Computed values

Compound  Case  Method  Remark  net magnetic moment per dopant [μB]  Atom-resolved magnetic moment M(Si) [μB]  Magnetic moment on the nearest neighbors of Si [μB]
BN in the cubic F-43m structure with 3.12% of the N atoms replaced by Si (2.7×10²¹ cm⁻³)  neutral dopants in a periodic supercell, lattice constants fixed at the undoped r2SCAN values, 3m site symmetry, without SOC  TASK on r2SCAN geometries  not checked against measurements; another form is close in energy, and other methods may prefer it  1  0.22  0.29